DFT results

At the DFT-LDA level, TiNb (R-3m) (remark: doubtful: it includes the strain energy of another functional's geometry) shows a ΔE_f of 0.2 eV atom⁻¹. At the DFT (PBE) level, Lu2ScNi2 (#127) shows a largest on-site spin moment of 0.000 μB. According to GLLB-SC, RbAu3Se2 (#164) ((0001) in-plane biaxial strain of +3.6%, no out-of-plane cell relaxation) has an electron effective mass m* of 0.40 m0. According to DFT (PBE), cubic BAs has a ΔE_f of 0.0 eV atom⁻¹. At the r2SCAN meta-GGA level, Na4CuPdF8 (P-1) (-1.6% biaxial strain in the (100) plane) shows a cell length a of 3.356 Å, a length of lattice vector b of 5.656 Å, a unit-cell edge length c of 9.145 Å, a density of 3.971 g cm⁻³, an avg. NN distance r_NN of 2.029 Å and a minimum first-shell distance around Na of 2.224 Å. At the EAM (force field) level, Mo3Al5 (#123) ([110], [001] shear strain component = +1.5%) shows an energy relative to the unstrained structure of 0.356 meV per atom and a shearing stress of 0.441 GPa. At the r2SCAN meta-GGA level, TaPbSe2 (#187) ([11-20] axis strained by -3%, remaining dimensions unchanged) (remark: doubtful) shows an energy relative to the unstrained structure of 9.104 meV per atom. At the HSE06 hybrid DFT level, a sheet of Hf4SSe7 shows a calculated E_g (direct) of 1.405 eV.